Calculated properties

With HSE06, we obtain for interstitial hydrogen near the interface of SiO2 with Si0.75Ge0.25(110) pseudomorphically strained to Si (0.4 Å into the amorphous SiO2 from interface 1, bonded to 1 Si at charge +1, bonded to 1 Si at charge -1, Fermi level at the VBM of Si0.75Ge0.25, against H2 molecules) (remark: one site in one model; its rebonding leaves an atom further out short of a bond; not checked against measurements) a formation energy for a defect charge of -1 of 1.56 eV.

Calculations on a C atom (in C4H10Ga; bonded to 3 H and C; one of 2 alike) of reacted GaEt3 (split into C4H10ClGa (with Cl from the slab, on Cl) and C2H5 (on Ge)) on Si0.5Ge0.5(100)-(2×1):Cl with one Cl per dimer atom (surface coverage 0.82 nm⁻²) with r²SCAN on r²SCAN+rVV10 geometries (remark: one random arrangement of the alloy; other products may be lower) yield a Bader atomic charge q(C) in the electronic ground state of 0.00 e, a Bader charge on C in the core-hole state, including the charge of the hole of -1.08 e and a ΔN_Bader of the adsorbate (core-hole state minus ground state, overestimates charge transfer) of 0.15.

With HISS, we obtain for interstitial Mo in alpha-Al2O3 in R-3c (net spin 2 μB at charge +4 and 3 μB at charge +3) (remark: the same atoms are lower as another defect; an unsure charge correction; such values missed their lab check) a PL FWHM (0 K, electron capture, initial charge +4) of 0.80 eV.

With r2SCAN, we obtain for a pair made of C at the As position and an As-on-B antisite defect in cubic BAs in F-43m, No. 216 (charge -1, C3v symmetry, local vibrational mode: the 4th highest of 4, 2-fold degenerate, in a phonon gap) (remark: its lab check passed, but had no case like this; the cell may be too small; may depend on the cell's size and k-points) a vibrational frequency in the harmonic approximation of 392 cm-1 and a harmonic vibrational wavenumber after ¹²C → ¹³C isotopic substitution of the defect's C of 387 cm-1.

With LC-ωPBE-D3(BJ)/SMD//B3LYP-D4, we obtain for the aqueous cleavage of the Si-O bond of Si(CH3)2-O in the ring Si(CH3)2O(SiH2O) (a cluster model of a low-k organosilicate) by HF with H3O⁺ (3 additional explicit water molecules, 1 M preassociated etchant, associative pathway) (remark: this method missed its lab check; in ωB97M-V/SMD it lies below a neighboring minimum, so is no barrier from that side) a Gibbs free energy of the second transition state (H transfer) relative to the separated reactants at 25 °C of 35.1 kJ mol⁻¹.

With PBEsol ΔSCF on r²SCAN+rVV10 geometries, we obtain for a Ti atom (in C12H30N3Ti; bonded to 3 N, and to O of the surface) of the adsorbed product of the step O-H* + Ti(NEt2)4 → O-Ti(NEt2)3* + HNEt2 on hydroxylated anatase TiO2(001), with 4.7 terminal OH per nm² (coverage 0.78 per nm²) (remark: not checked against measurements; the real surface's full reconstruction is left out; the product may have lower forms; less sure for a transition metal in a compound) a core-level Ti 2p3/2 binding-energy shift (relative to Ti bonded to 4 N in gaseous Ti(NEt2)4) of 0.36 eV.

With BEEF-vdW + harmonic transition-state theory on rescaled rev-vdW-DF2 geometries and vibrations, we obtain for near-surface diffusion of N away from the bulk in Al/Ru-terminated RuAl(110) (1.3 N atoms/nm², from the most stable subsurface site within 2.15 Å of the surface to the most stable surface site) (remark: not checked against measurements) a log₁₀ rate constant (s⁻¹) at 200 °C of 10.7, a log₁₀ rate constant (s⁻¹) at 300 °C of 11.1 and a log₁₀ rate constant (s⁻¹) at 400 °C of 11.4.

Calculations on an O atom (bonded to 3 In and 1 Ga; 3.42 Å from the defect) at interstitial H (charge -1; as a hydroxyl; nearest metals In at 2.4 Å, Ga at 2.4 Å, Ga at 2.5 Å, Ga at 2.8 Å and Ga at 3.1 Å) in amorphous indium-gallium oxide (1:1 In:Ga) with LAK on r²SCAN geometries (remark: such values missed their lab check; a learned potential made the glass; it may ionize in a larger cell; metals trap two of the electrons, and in HSE06 such forms are almost never as stable as charge +1) yield a ¹⁷O C_Q of 2.99 MHz.

Calculations on one Rh atom filling a single Si vacancy in the uppermost plane of the Co/Si-terminated CoSi (100) facet with BEEF-vdW on rescaled rev-vdW-DF2 geometries (remark: the same calculation in rev-vdW-DF2 missed its lab check on pure metals; the clean slab may be magnetic) yield a reaction energy ΔE for host + Rh(s) → Rh-substituted host + Si(s) of 1.55 eV.

Calculations on a single chlorine atom on the (0001) face of osmium with PBEsol (remark: the same calculation in r2SCAN+rVV10 missed its lab check on barriers) yield a ΔE_hop, easy direction of 0.237 eV.

Calculations on the elementary step CH3NC(CH)N* → CH3NCCH* + N* on the Al/Cu-terminated θ-CuAl2(101) surface with harmonic transition-state theory on rev-vdW-DF2 (remark: this method missed its lab check on barriers; the surface itself rearranges) yield a 200 °C forward rate constant, log10(k/s⁻¹) of 2.0, a 300 °C forward rate constant, log10(k/s⁻¹) of 4.1, a 400 °C forward rate constant, log10(k/s⁻¹) of 5.6 and a log10 of the site-normalized backward rate constant in s⁻¹ at unit coverages, 300 °C of 8.2.

With optB88-vdW//rev-vdW-DF2, we obtain for the splitting of adsorbed N2 into 2 adsorbed nitrogen atoms on the rhodium (211) surface carrying 9.4 NH species per square nanometer (simulation cell of 1.07 nm² in the surface plane) (remark: the same calculation in rev-vdW-DF2 missed its lab check on clean surfaces' barriers; the layer rearranges into a higher form than its reference, and a lower one may exist; the barrier may be too high, as the path starts above the reactants' lowest state) an Ea,rev (from separately adsorbed products) of 0.76 eV.

Calculations on CC(O)CHC(O)O* dissociation into OC(O)CHCO* and C* on Pt(111) with rev-vdW-DF2 (remark: this method missed its lab check) yield an activation energy from the adsorbed reactant of 0.64 eV.

With PBEsol on r²SCAN geometries, we obtain for Sn at the Ru position in Ru2Al3 in I4/mmm, No. 139 (element-rich limits at μi = μi(pure element) or where a vacancy formation energy reaches zero, other compounds neglected) (remark: not checked against measurements) a heat of solution of bulk tin at the Ru-rich limit of 2.55 eV and a heat of solution of bulk tin at the Al-rich limit of 0.87 eV.

With r2SCAN, we obtain for a single additional Sn atom in CoSi2 in Fm-3m, No. 225 (occupying a Si site after displacing its Si atom) a Sn offset from the closest perfect-lattice Si site of 0.05 angstrom.

Calculations on an ordered monolayer of the alcohol C10H5F17O (R-OH → RO* + ½ H2, R = 1H,1H,2H,2H-perfluorodecyl) on bare (100)-oriented copper surface (1-molecule cell, 2.25 molecules/nm²) with r²SCAN+rVV10 on rev-vdW-DF2 geometries (remark: this kind of calculation missed its lab check; such changes were mostly too negative) yield a ΔΦ of -0.52 eV.